First-principles data

## the reaction HI* + Cl* → HCl* + I* on Rh(111) precovered with 6.0 Cl per nm², 1.01 nm² cell
rev-vdW-DF2 results
remark: not checked against measurements
ΔE of reaction with adsorbates at infinite separation: -0.60 eV